First-principles data

Crystal; Space group; System; Theory; Remark; Result
triclinic ordered Cd₀.₂Hg₀.₈S₀.₅Se₀.₅; P1; Te incorporated on the Se sublattice (site 2 of 5), 1 in 10; hybrid DFT (HSE06); -; "computed width of the largest electronic gap close to E_F 0.328 eV; computed gap between the highest occupied and lowest unoccupied levels 0.328 eV"
tetragonal MgIrGe; P4/nmm; (1 0 0) surface, 12.2 Å film; HSE12; -; electronic density of states near the Fermi level (within about 0.2 eV) 0.286 states/eV per atom
monoclinic Mn₆Co₆WGe₅; Cm; close pair; DFT (r2SCAN); doubtful: it includes the strain energy of another functional's geometry; E_int of the pair (< 0 for attraction) -0.755 eV
monoclinic FePt₂Ni₈; C2/m; -; MACE-MPA-0 (machine-learned potential); -; volume 12.0 A^3/atom
Ta3Ni4; I4/mmm; (100) surface, 7.8 Å film; hybrid DFT (HSE06); -; computed bandgap 0.00 eV
TaMoAs4; P2/m; -; mBEEF; -; electronic density of states near the Fermi level (within about 0.4 eV) 0.331 states/eV per atom
trigonal TlMnVCl₆; P312; (112̄0) surface, 9.5 Å film; DFT-PBEsol; doubtful: the gap is so narrow that the bands may be crossed or inverted; computed bandgap 0.04 eV
Al2PSb; Pmc21; -; DFT (LDA); -; "computed width of the largest electronic gap close to E_F 0.764 eV; computed gap between the highest occupied and lowest unoccupied levels 0.764 eV"